{"formula": "CsAuF6", "sg": "R-3", "case": "(11-20) surface, 4.0 Å film", "xc": "DFT (PBEsol)", "surface energy [J/m2]": 0.08}
{"formula": "Cd2Zn5HgS2Te6", "sg": "Amm2", "xc": "PBEsol+D3", "hole mass (harmonic mean over directions) [m_e]": 0.176}